Calculated properties

[SevenNet-l3i5+D3(BJ) (machine-learned potential)] Lu3ScC2F4 (Cm, monoclinic): aggregate shear-wave velocity VS = 2.164 km s⁻¹, Debye temperature (elastic) = 298.5 K
[r²SCAN] Zr4Si4Se3S (I4mm, tetragonal): aggregate shear-wave velocity VS = 3.454 km s⁻¹, Debye temperature (elastic) = 427.9 K
[PBEsol] barium gadolinium oxide (BaGd2O3) (C2/m, monoclinic): aggregate shear-wave velocity VS = 2.899 km s⁻¹, Debye temperature (elastic) = 381.1 K
[PBEsol] SnGeSi2O8 (Cmm2, orthorhombic): aggregate shear-wave velocity VS = 5.110 km s⁻¹, Debye temperature (elastic) = 804.2 K
[PBEsol] intermetallic Sr2Ni2In5Sn (C2, monoclinic): aggregate shear-wave velocity VS = 1.824 km s⁻¹, Debye temperature (elastic) = 211.8 K
[PBEsol] intermetallic FePt4 (I4/m, tetragonal): aggregate shear-wave velocity VS = 2.125 km s⁻¹, Debye temperature (elastic) = 291.9 K
[Stillinger-Weber (force field)] Cd4STeSe2 (Pc): aggregate shear-wave velocity VS = 2.301 km s⁻¹, Debye temperature (elastic) = 249.6 K
[PBEsol] gallium scandium aluminum nitride (GaSc3AlN5) (P1, triclinic): aggregate shear-wave velocity VS = 3.659 km s⁻¹, Debye temperature (elastic) = 523.5 K
[PET-OMAD-S (machine-learned potential)] intermetallic Hf3NbRu2Zn2 (I4mm, tetragonal): aggregate shear-wave velocity VS = 2.208 km s⁻¹, Debye temperature (elastic) = 288.6 K
[PET-OMAD-S (machine-learned potential)] HgIn2TeSe3 (Cm, monoclinic): aggregate shear-wave velocity VS = 1.543 km s⁻¹, Debye temperature (elastic) = 165.0 K
[LDA] GaAlS2Se (Cm, monoclinic): aggregate shear-wave velocity VS = 2.588 km s⁻¹, Debye temperature (elastic) = 306.8 K
[PET-OMAD-S (machine-learned potential)] magnesium cadmium arsenide (MgCdAs4) (F222, orthorhombic): aggregate shear-wave velocity VS = 1.745 km s⁻¹, Debye temperature (elastic) = 201.1 K